DFT results

## c-silicon, pair made of a vacancy and N at a substitutional site, charge 0, spin 1/2, about Cs symmetry, nucleus: Si with 4 Si at 2.35 to 2.36 Å, 5.88 Å from the atom with the most spin
r²SCAN on HSE06 geometries results
Voronoi spin population of the atom: 0.015 electrons